Simulation summary

Formula	Symmetry	System	Method	Remark	Result
NiCoSi4 (001)	C2/m	6.4 Å thick film	DFT (PBEsol)	-	surface energy γ 2.01 J m⁻²
WTe2	Pmn21	sheet, 1 layer	DFT-LDA	-	DOS within ~0.2 eV of EF 0.164 states/eV per atom
La2AgCuSi2	P-6m2	-	DFT (PBEsol)	-	DOS within ~0.2 eV of EF 0.652 states/eV per atom
GaAuO3 (010)	Cc	18.8 Å thick film	DFT (PBEsol)	-	average nearest-neighbor distance 1.924 Å; slab thickness between the outermost nuclei 17.45 Å; shortest interatomic distance d_min 1.794 Å
Sn3S4Se2	C2/m	nanosheet, thickness of 2 layers	vdW-DF-C09	-	electron affinity χ 5.47 eV
Re2C	P63/mmc	Mn_Re, 1 of 16 replaced	DFT (PBEsol)	-	DOS within ~0.4 eV of EF 0.288 states/eV per atom
LiAsSe2 (110)	C2/m	21.6 Å thick film	r2SCAN meta-GGA	doubtful: the cells may differ in a second way, such as a distortion that only some of them made, so their differences needn't come from the stated change	IP 5.32 eV
NbBiTe4	Pmn21	-	DFT (PBEsol)	-	unit-cell edge length a 3.782 Å; b lattice parameter 7.529 Å; c 12.75 Å; mass density 7.431 g/cm^3; average nearest-neighbor distance 2.810 Å; shortest interatomic distance d_min 2.692 Å